DFT results

r²SCAN gives Sr$_{2}$SnSiAs$_{4}$ (C2/c) a net magnetic moment μ of 0.00 Bohr magnetons per atom.
r²SCAN predicts that a (010) slab of LiCu$_{3}$BeSi$_{2}$SeS$_{6}$ (Cc) has an E$_{surf}$ of 0.35 J/m².
r²SCAN gives Ti$_{9}$In$_{3}$O$_{2}$ (C2/m) a V/N of 15.7 Å^3/atom.
r²SCAN gives CaPd$_{2}$Sn (Fm$\bar{3}$m) a net magnetic moment μ of 0.00 Bohr magnetons per atom.